HSE06 (partly with r2SCAN force constants) + T-matrix gives the point defect Ti_C in 4H-carborundum (P63mc) (4H polytype, hexagonal C site, charge state +2, Ti relaxed off-center, resembling a vacancy-interstitial pair) (remark: not checked against measurements; the defect's scattering is probably a little low; a charged defect's resonance can depend on the cell's size; from a small supercell, whose images affect the defect strongly) a lowest resonant phonon-scattering frequency (sharp or broad, from the scattering phase shifts) of 4.9 THz.